Calculated properties

With r²SCAN, we obtain for amorphous Fe₄₆Co₃₈B₁₆ (remark: a learned potential made the glass) a mass per unit volume of 7.849 g cm⁻³, a mean number of nearest neighbours of 12.4, an average bond distance of 2.476 Å and an energy of formation from the elements of 0.0207 eV/atom.
With r²SCAN, we obtain for amorphous Zr59Y21Ti20 oxide (remark: a learned potential made the glass) a static relative permittivity εr of 23.3.